Simulation summary

Task: estimate the r2SCAN+rVV10 result for Cs2DyAg3Te4 (space group Pnma) (remark: 4f moments left out).
Answer: net spin moment 0.00 μB per atom

Q: What does r²SCAN give for SnBi4As3 (space group R3m)?
A: The ΔE_f is 0.04 eV/atom.